Crystal & Case & Method & Remark & Result \\
\hline
aqueous cleavage of the Si-O bond of Si(OH)2-O in the ring Si(OH)2O(SiH2O)3 (a cluster model of SiO2) by acid hydrolysis with H3O⁺ & 3 further explicit waters, etchant at 1 mol/L, associative path & ωB97M-V/SMD//B3LYP-D4 & this method missed its lab check; in ωB97M-V/SMD it lies below a neighboring minimum, so is no barrier from that side; probably too high, as the hydronium must stay beside the bond & ΔG of TS1 for Si-O bond formation at 25 °C with respect to the separate reactants 80.3 kJ/mol; TS2 free energy referenced to the free reactants (H-transfer step, T = 25 °C) 86.4 kJ/mol \\
aqueous Si-O scission with F⁻ as the etching species (SiF$_3$-OSi(OH)$_2$F cluster for SiO$_2$) & 3 further explicit waters, etchant at 1 mol/L, associative path & ωB97M-V/SMD//B3LYP-D4 & this method missed its lab check; no saddle was found, so a constrained structure stands in for it; in ωB97M-V/SMD it lies below a neighboring minimum, so is no barrier from that side & ΔG of TS1 for Si-F bond formation at 25 °C with respect to the separate reactants 6.5 kJ/mol \\
Ge-Si bond breaking by OH⁻(aq) in SiGe modeled as a GeH(SiH$_3$)F-SiH$_3$ cluster & 3 further explicit waters, etchant at 1 mol/L, associative path & LC-ωPBE-D3(BJ)/SMD//B3LYP-D4 & this method missed its lab check; in ωB97M-V/SMD it lies below a neighboring minimum, so is no barrier from that side & free energy of TS1 with respect to the isolated reactants at 25 °C (Ge–O formation with 2 H transfers) 33.1 kJ/mol \\
Si-Sn bond breaking by HF$_2$⁻(aq) in SiGeSn modeled as a SiF$_3$-SnH$_3$ cluster & 3 further explicit waters, etchant at 1 mol/L, associative path & r2SCAN-D4/SMD//B3LYP-D4 & this method missed its lab check; no saddle was found, so a constrained structure stands in for it & ΔG of TS1 for Si-F bond formation at 25 °C with respect to the separate reactants 23.2 kJ/mol \\
the aqueous cleavage of the Ge-H bond of GeH(SiH3)F-H (a cluster model of SiGe) by HF2⁻ & 3 further explicit waters, etchant at 1 mol/L, associative path & DLPNO-CCSD(T)/CBS//B3LYP-D4 plus ωB97M-V/SMD solvation & this method missed its lab check; no saddle was found, so a constrained structure stands in for it & ΔG of TS1 for Ge-F bond formation at 25 °C with respect to the separate reactants 30.3 kJ/mol \\
aqueous oxidation of the Si-Si bond of SiH2(OH)-SiH2CH3 (a cluster model of carbon-doped silicon) by peracetic acid & 3 further explicit waters, etchant at 1 mol/L, multistep oxidation & ωB97M-V/C-PCM//B3LYP-D4 & this method missed its lab check; in ωB97M-V/SMD it lies below a neighboring minimum, so is no barrier from that side & free energy of TS1 with respect to the isolated reactants at 25 °C (Si–O formation with 2 H transfers) 82.7 kJ/mol; ΔG(TS2, 2 H transfers) vs. separated reactants at 25 °C 81.6 kJ/mol \\
aqueous cleavage of the Si-H bond of Si(OH)-H on an edge of a ten-atom cage cut from silicon and capped with H, as on a (100) face (a cluster model of silicon) by water & 3 further explicit waters, in pure water, associative path & LC-ωPBE-D3(BJ)/SMD//B3LYP-D4 & this method missed its lab check; in ωB97M-V/SMD it lies below a neighboring minimum, so is no barrier from that side & free energy of TS1 with respect to the isolated reactants at 25 °C (Si–O formation with 2 H transfers) 90.1 kJ/mol \\
oxidation of the Ge–Si bond in the SiGe cluster model Ge(OH)$_2$F-SiH$_3$ by HO$_2$⁻ in water & 3 further explicit waters, etchant at 1 mol/L, multistep oxidation & ωB97M-V/C-PCM//B3LYP-D4 & this method missed its lab check; no saddle was found, so a constrained structure stands in for it & ΔG of TS1 for Ge-O bond formation at 25 °C with respect to the separate reactants 11.5 kJ/mol \\
aqueous oxidation of the Si-Si bond of Si(OSiH3)2(SiH3)-SiH3 (a cluster model of silicon under its native oxide) by H2O2 & 3 further explicit waters, etchant at 1 mol/L, multistep oxidation & r2SCAN-D4/SMD//B3LYP-D4 & this method missed its lab check; in ωB97M-V/SMD it lies below a neighboring minimum, so is no barrier from that side & ΔG‡(TS1) vs. separated reactants (Si–O formation + H transfer, 25 °C) 55.5 kJ/mol \\
Si-Ge bond breaking by OH⁻(aq) in SiGe modeled as a SiH(GeH$_3$)F-GeH$_3$ cluster & 3 further explicit waters, etchant at 1 mol/L, associative path & ωB97M-V/C-PCM//B3LYP-D4 & this method missed its lab check; in ωB97M-V/SMD it lies below a neighboring minimum, so is no barrier from that side & free energy of TS1 with respect to the isolated reactants at 25 °C (Si–O formation with 2 H transfers) 29.3 kJ/mol \\
silicon nitride wet-etch step in which aqueous H$_3$O⁺ breaks the Si-N bond of the model cluster Si(NH$_2$)$_3$-NHSiF$_3$ by acid hydrolysis & 3 further explicit waters, etchant at 1 mol/L, associative path & ωB97M-V/SMD//B3LYP-D4 & this method missed its lab check; the vibrations don't confirm a saddle & ΔG of TS1 for Si-O bond formation at 25 °C with respect to the separate reactants 4.6 kJ/mol \\
Ge-Ge bond breaking by HF in aqueous germanium etching (cluster model GeHF$_2$-GeH$_3$) & 3 further explicit waters, etchant at 1 mol/L, associative path & ωB97M-V/C-PCM//B3LYP-D4 & this method missed its lab check; in ωB97M-V/SMD it lies below a neighboring minimum, so is no barrier from that side & ΔG‡(TS1) vs. separated reactants (Ge–F formation + H transfer, 25 °C) 28.6 kJ/mol; Gibbs energy ΔG of transition state 3 (hydrogen transfer step) with respect to infinitely separated reactants at 25 °C 161.1 kJ/mol \\